Crystal	Case	Method	Remark	E_sol per Dy (bixbyite Dy2O3 → monoclinic ZrO2) [eV per Dy]
isolated slab with 6 metal-atom layers built from bulk ferroelectric Pca21 ZrO2 in the (001) orientation	polar along c, 1×2 in-plane supercell, 2 ion pairs adsorbed (OH⁻ on the positive side, H⁺ on the negative side), 2 substitutional dysprosium on zirconium sites and 1 oxygen vacancy per 53 Å² supercell, dopants in the cation plane nearest the negative polar surface	one-shot HSE06 on r2SCAN+rVV10 orbitals and geometries	not checked against measurements	-0.343